compound & space group & case & functional & result \\
\hline
PtSiCSn & R3m & at 8 GPa & rev-vdW-DF2 & volume change -4.847 % \\
SnGe$_8$Si & Cm & - & GFN1-xTB (tight binding) & min. optical phonon freq. at Γ (imag. as negative) 42.17 cm-1 \\